Formula & Case & Functional & Remark & Result \\
\hline
P substituting for Co at the coincidence interface of Si-terminated CoSi2(111) with β-Si3N4(0001) & substitutional at the Co site under greatest compression, 0.49 nm² per solute, 4:1 supercell matching, rotation 0°, in-plane strain in Si$_3$N$_4$ of -1.2% and -1.2% & DFT (r2SCAN) & not checked against measurements; an idealized interface, with no sites tried inside the Si3N4 & impurity segregation energy with respect to a substitutional lattice site in bulk CoSi$_2$ (negative if bound) 0.32 eV \\
Cl substituting for Co at the Σ5 (310)[001] symmetric tilt grain boundary in fluorite CoSi2 & substituting on the most open Co site, one solute atom per 0.89 nm² & DFT (r2SCAN) & not checked against measurements; the solute relaxes over 1 Å off that site & impurity segregation energy with respect to a substitutional lattice site in bulk CoSi$_2$ (negative if bound) -0.27 eV \\
Si substituting for Co at the coincidence interface of Si-terminated CoSi2(111) with two sheets of graphene & one antisite atom per 1.10 nm², matched at 3:7 surface cells, rotated by 10.9°, graphene strained by 0.1% and 0.1% & rev-vdW-DF2 & not checked against measurements; an idealized interface, with no sites tried inside the graphene & impurity segregation energy at the most favourable site with respect to a substitutional lattice site in bulk CoSi$_2$ (negative = exothermic) -1.26 eV \\
S substituting for Si at the coincidence interface of Si-terminated CoSi2(111) with bcc Ta(110) & substituting for Si 0.4 Å from the interface plane, one solute atom per 1.22 nm², matched at 5:8 surface cells, rotated by 24.7°, Ta strained by 0.5% and -1.5% & DFT (r2SCAN) & not checked against measurements; an idealized interface, with no sites tried inside the Ta & impurity segregation energy with respect to a substitutional lattice site in bulk CoSi$_2$ (negative if bound) -0.75 eV \\
P substituting for Co at the coincidence interface of Si-terminated CoSi2(111) with N-terminated WC-type TaN(0001) & one impurity atom per 0.86 nm², near-coincidence match of 7:12 surface cells, in-plane rotation 10.9°, misfit accommodated by straining TaN -2.2% and -2.2% & RPBE & not checked against measurements; an idealized interface, with no sites tried inside the TaN; a lower structure may exist; the clean interface may be only metastable & impurity segregation energy at the most favourable site with respect to a substitutional lattice site in bulk CoSi$_2$ (negative = exothermic) -0.42 eV \\
Cl substituting for Co at the coincidence interface of Si-terminated CoSi2(111) with Ru(0001) & substituting on the most compressed Co site, one solute atom per 0.86 nm², matched at 7:13 surface cells, rotated by 5.2°, Ru strained by 2% and 2% & DFT (r2SCAN) & not checked against measurements; an idealized interface, with no sites tried inside the Ru; the solute relaxes over 1 Å off that site & impurity segregation energy with respect to a substitutional lattice site in bulk CoSi$_2$ (negative if bound) 0.17 eV \\
S on the Si site at the Si-terminated CoSi$_2$(111)/Si-terminated 3C-SiC(111) coincidence interface & one impurity atom per 1.10 nm², near-coincidence match of 9:13 surface cells, in-plane rotation 13.9°, misfit accommodated by straining SiC 1.5% and 1.5% & DFT (r2SCAN) & not checked against measurements; an idealized interface, with no sites tried inside the SiC & impurity segregation energy at the most favourable site with respect to a substitutional lattice site in bulk CoSi$_2$ (negative = exothermic) -1.26 eV \\
Cl substituting for Co at the coincidence interface of Si-terminated CoSi2(111) with Ti(0001) & solute replaces Co, solute–interface distance 1.6 Å, concentration 1 atom per 0.86 nm², surface meshes matched 7:12, azimuthal rotation 10.9°, epitaxial strains in Ti of -2.2% and -2.2% & DFT (r2SCAN) & not checked against measurements; an idealized interface, with no sites tried inside the Ti; the partner has distorted; a lower, rearranged form isn't counted; the host has moments that may be an artifact; the interface was relaxed in a higher electronic state & impurity segregation energy with respect to a substitutional lattice site in bulk CoSi$_2$ (negative if bound) -0.49 eV \\